[LDA+SOC] W3MoSe8 [P-6m2]: calculated energy gap = 0.78 eV
[WC] ScBiO3 [R3c]: calculated energy gap = 3.05 eV
[PBE0@PBE] ordered W0.5Mo0.5Te2 [P-6m2], -1.6% uniaxial strain along [1-100]: calculated energy gap = 1.76 eV
[HSE06@PBE] Al4GaN6Y [Cm], +4.5% biaxial strain in the (100) plane: calculated energy gap = 3.59 eV